- monoclinic C3Fe2Y2 [C2/m]: DFT (r2SCAN) first-step aluminum uptake by weight of starting material 3.3 %
- Tm6Fe2Al [Immm]: DFT (r2SCAN) first-step aluminum uptake by weight of starting material 4.1 %
- hexagonal AlLuNi [P-62m]: DFT (r2SCAN) first-step aluminum uptake by weight of starting material 10.4 %
- cubic AlPa3 [Pm-3m]: DFT (r2SCAN) first-step aluminum uptake by weight of starting material 18.7 %
- orthorhombic O3Tl2Zr [Pnma]: DFT (r2SCAN) first-step aluminum uptake by weight of starting material 2.5 %
- Y3ZrN4 [Cmmm]: DFT (r2SCAN) first-step aluminum uptake by weight of starting material 7.8 %